{"compound": "Ru2Al3", "space_group": "I4/mmm, tetragonal", "system": "substrate-free layer, 0.44 nm thick, parallel to the (110) plane, 2-layer slab at 300 K, current in the [1-1-1] direction", "method": "RPBE on rescaled r2SCAN geometries", "remark": "not checked against measurements; functionals differ widely on its moments", "ballistic electrical conductance per unit width with a rigid -0.2 eV shift of the Fermi level [G₀/nm]": 4.91, "ballistic electrical conductance per unit width with a rigid -0.1 eV shift of the Fermi level [G₀/nm]": 4.26, "ballistic electrical conductance per unit width with a rigid +0.1 eV shift of the Fermi level [G₀/nm]": 3.18, "ballistic electrical conductance per unit width with a rigid +0.2 eV shift of the Fermi level [G₀/nm]": 3.23}
{"compound": "shorted capacitor of tetragonal (P42/nmc) Hf0.5Zr0.5O2 (100) between O-ended IrO2(100) electrodes", "system": "8 cation planes thick, ordered alloy, clamped to the polar phase's lattice, pseudocubic indices, fourfold axis in the plane along the polar phase's long axis, rutile IrO2 strained to fit the film, abrupt single-domain model", "method": "r2SCAN+rVV10", "remark": "the same calculation in HSE06 missed its lab check; an electrode reconstructed", "mean of the top- and bottom-electrode barrier heights for electrons [eV]": 2.66, "Φ_Bp (mean of top and bottom interfaces) [eV]": 2.05}